r2SCAN's bands fitted to HSE06's (without spin-orbit coupling) predicts that rock salt ZnO (temperature: 300, bands: hse06, carriers: electrons, doping: 19) has a band gap of the bands used, in HSE06 of 2.74 eV.
r2SCAN meta-GGA gives Mg2Zn3Se5 (R3m) a static permittivity behind the polarons of 8.4.
r2SCAN, from the Fermi surface predicts that CsAuCl3 (P2/m) has a mean plasma frequency of 2.96 eV.
crystal optics for second-harmonic generation (r2SCAN's bands, shifted to HSE06's gap) predicts that Rb2CdTiO4 (I-4) (wavelength: 1064) has a walk-off of the best phase-matched direction at 1064 nm of 1.3 degrees, a birefringence at 1064 nm of 0.040 and a shortest phase-matched harmonic of 450 nm.
r2SCAN meta-GGA predicts that V3N2 (R-3m) has a largest atomic moment of 1.13 μB, a magnetisation of 0.00 T, a size of the spin polarisation at Fermi level of 0.0 % and a lead of parallel spins over the best other order of -122 meV per magnetic atom.
r2SCAN+rVV10 predicts that VO2(ClO2) (Cmc21) (remark: without LO-TO splitting) has a top optical phonon of 1053 cm⁻¹.
r2SCAN meta-GGA predicts that Rb2Al2O(BO3)2 (P-31c) (temperature: 300) has a lattice thermal conductivity in its best direction at 300 K by the Boltzmann equation in r2SCAN of 1.52 W/(m K), a mean lattice thermal conductivity with one isotope of each element at 300 K by the Boltzmann equation in r2SCAN of 1.27 W/(m K), a share of the heat-carrying phonons' scattering that is by four-phonon collisions at 300 K by the Boltzmann equation in r2SCAN of 27 % and a free path beyond which half of the heat is carried at 300 K by the Boltzmann equation in r2SCAN of 1.6 nm.
HSE06 hybrid DFT predicts that RbNaHF (P4/nmm) has a theoretical least direct gap of 4.94 eV.